Computed values

RPBE gives the Σ3 (111)[1-10] symmetric tilt CSL boundary in CsCl-type RuAl with Ru substituted by S (one solute atom per 0.62 nm²) (remark: not checked against measurements) an E_seg,min (from a substitutional site in bulk RuAl, negative if bound) of -1.17 eV.